Simulation summary

According to PET-OMat-S (machine-learned potential), tetragonal RhAl$_3$ (P4/nmm) has a ΔH$_f$ of -0.50 eV atom⁻¹.

At the DFT (r2SCAN) level, trigonal La$_2$N (P$\bar{3}$m1) shows an electronic DOS in a window of about ±0.2 eV centered on the Fermi energy of 0.808 states/eV per atom, a mean carrier speed at the Fermi energy of 3.569 10⁵ m/s, an orientationally averaged unscreened plasma frequency of 3.559 eV, an ab-plane unscreened plasma frequency of 3.909 eV, a c-axis Drude plasma frequency of 2.727 eV and a directionally averaged resistivity–mean free path product of 16.80 10⁻¹⁶ Ω m².

According to DFT (PBEsol), rhombohedral La$_6$CoO$_{12}$ (R$\bar{3}$) (remark: without LO-TO splitting) has an ω$_{max}$(Γ) of 541 cm^-1.

According to DFT (r2SCAN), hexagonal Ti$_4$GeC$_2$Sb (P$\bar{6}$m2) has a phonon-limited basal-plane resistivity at 300 K of 18.84 μΩ·cm, a phonon-limited resistivity along the c axis at 300 K of 53.12 μΩ·cm, a λ of 0.465 and an electronic mean free path ℓ at 300 K of 4.946 nm.

According to ωB97X, rhombohedral RbRhO$_2$ (R$\bar{3}$m) has a calculated energy band gap of 8.49 eV.

At the HSE06+D3(BJ) level, monoclinic AgAuGe$_2$Se$_2$S$_4$ (Cm) shows a cell volume per atom of 22.6 Å^3/atom.

According to DFT (PBEsol), tetragonal As$_3$GaN$_4$ (P$\bar{4}$m2) (remark: doubtful) has an electronic DOS in a window of about ±0.2 eV centered on the Fermi energy of 0.356 states/eV per atom.

According to DFT (r2SCAN), Sc8In (I4/mmm) has a ΔH$_f$ of -0.11 eV atom⁻¹.